Computed values

At the HSE06 on r2SCAN geometries level, an O atom (bonded to 1 In, 1 Ga and 1 Zn at 1.88 to 2.09 Å) in amorphous InGaZnO4 with a low mass density of 4.75 g cm⁻³ (pristine structure from quench run 1) (remark: such values missed their lab check; a learned potential made the glass) shows a ¹⁷O QCC (C_Q) of 4.69 MHz.